First-principles data

transition structure for formation of RuOClF3 and Al(CH3)2F via gas-phase ligand exchange of RuOF4 with Al(CH3)2Cl, step 1 of 2 along the singlet reaction coordinate; ωB97X-D3(BJ); Ru-F bond length (bond that breaks during the reaction): 1.89 Å; bond order (Mayer) of the Ru–F bond broken on going from reactants to products: 0.60; Al-Cl bond length (bond that breaks during the reaction): 2.14 Å; bond order (Mayer) of the Al–Cl bond broken on going from reactants to products: 1.06; Ru-Cl internuclear distance for the bond formed in going from reactants to products: 4.13 Å; ruthenium-chlorine bond order from Mayer analysis for the bond that the reaction forms: 0.02